Computed values

[PBEsol] Sr3Fe2O4I2 [I4/mmm]: net magnetic moment μ = 0.59 μB per atom
[LDA] Mn2CoS2O4 [Cm, No. 8]: net magnetic moment μ = 0.57 μB per atom
[LAK] wurtzite manganese telluride, +2% biaxial (10-10) strain at constant perpendicular cell length (remark: not the ground state): net magnetic moment μ = 2.50 μB per atom
[r2SCAN] PtRhNi [P3m1, No. 156]: net magnetic moment μ = 0.75 μB per atom